Computed values

Formula & Case & Theory & Remark & Nuclear quadrupole coupling constant C_Q of ¹⁷O [MHz] \\
\hline
non-crystalline In-Ga oxide of metal composition In:Ga = 1:2 & O atom (bonded to 3 Ga; 2.86 Å from the defect) at an O vacancy holding two H (charge 0; as two H on metals; the missing O was bonded to 3 Ga; nearest metals Ga at 1.9 Å, Ga at 2.3 Å, Ga at 2.7 Å, Ga at 3.0 Å and Ga at 3.3 Å) & LAK on r²SCAN geometries & such values missed their lab check; a learned potential made the glass; includes a lasting rearrangement of the glass & 4.65 \\